At the RPA@PBEsol level, TiAl3Co4 [Im-3m] (remark: doubtful: it includes the strain energy of another functional's geometry) shows an energy of mixing from TiCo and AlCo in the Pm-3m structure of -22.85 meV/atom.